First-principles data

Within GGA-PBE, monoclinic ordered Cs0.5Rb0.5H2PO4 (Pm, monoclinic) is found to have a volume of 14.9 Å³ per atom.